Simulation summary

DFT-r2SCAN predicts that Sc4Cu2AuZn (R-3m) has a bulk modulus B of 96 GPa.
DFT-r2SCAN predicts that InPtRhTi (#119) has a bulk modulus B of 196 GPa.